{"compound": "Fe4Rh3Ir9", "space_group": "Pm-3m", "system": "along: 1 0 0", "method": "r2SCAN", "ideal tensile strength along a cube axis [GPa]": 39.1, "tensile strain at the peak stress [%]": 20}
{"compound": "ε-iron monosilicide", "space_group": "P213", "system": "along: 1 0 0", "method": "r2SCAN", "ideal tensile strength along a cube axis [GPa]": 21.4, "tensile strain at the peak stress [%]": 18}
{"compound": "Cu2Zn", "space_group": "Fm-3m", "system": "along: 1 0 0", "method": "r2SCAN", "ideal tensile strength along a cube axis [GPa]": 17.4, "tensile strain at the peak stress [%]": 24}
{"compound": "Sm3Ir3O11", "space_group": "Pn-3", "system": "along: 1 0 0", "method": "r2SCAN", "ideal tensile strength along a cube axis [GPa]": 24.3, "tensile strain at the peak stress [%]": 20}
{"compound": "NaLa2Sb3O11", "space_group": "Pn-3", "system": "along: 1 0 0", "method": "r2SCAN", "ideal tensile strength along a cube axis [GPa]": 20.4, "tensile strain at the peak stress [%]": 16}